r²SCAN+rVV10 predicts that Pd substituting for Pt in Sr6PtNi (space group P-31c) (1 in 4) has a substitution energy of 0.79 eV.

r²SCAN+SOC gives Ba substituting for Rb in RbAuC2 (space group P4/mmm) (1 in 8) a substitution energy of -1.04 eV.

r²SCAN+rVV10 predicts that Li substituting for Ag in Ba2AgZn4Al3 (space group P-4m2) (1 in 4) has a substitution energy of -0.02 eV.

PBEsol gives Rh_Ti (11-fold site) in Ti (space group P6/mmm) (site fraction 1/36) a substitution energy of -1.12 eV.

AM05 predicts that Ni_Cu in Cu₃Ge (space group P6₃/mmc) (site fraction 1/18) (remark: doubtful: it includes the strain energy of another functional's geometry) has a substitution energy of -0.30 eV.

vdW-DF2 gives Pb_Bi in Sc₄BiAs₂ (space group P2₁/m) (site fraction 1/4) (remark: doubtful: it includes the strain energy of another functional's geometry) a substitution energy of 0.50 eV.

OFR2 gives Cd_Zn (next to 8 Sc and 6 Zn) in Sc₅FeZn₄ (space group P4/mmm) (site fraction 1/16) (remark: doubtful: it includes the strain energy of another functional's geometry) a substitution energy of 0.34 eV.

r²SCAN predicts that P_As in Co₄AsSb₃ (space group Pmm2) (site fraction 1/4) has a substitution energy of -0.23 eV.

vdW-DF predicts that Na substituting for Ag in AgAlO2 (space group Pna21) (1 in 8) (remark: doubtful: it includes the strain energy of another functional's geometry) has a substitution energy of -2.88 eV.

SevenNet-l3i5 (machine-learned potential) predicts that N_O (site 1 of 2) in CdBi₂PbO₆ (space group R3) (site fraction 1/24) has a substitution energy of 3.88 eV.

HSE06 predicts that Co_Rh (site 2 of 2) in NbRh (space group Pmma) (site fraction 1/12) (remark: doubtful: it includes the strain energy of another functional's geometry) has a substitution energy of 1.82 eV.

PET-OMat-S (machine-learned potential) gives Sb_Pt in moncheite (PtTe₂) (site fraction 1/9) a substitution energy of 1.57 eV.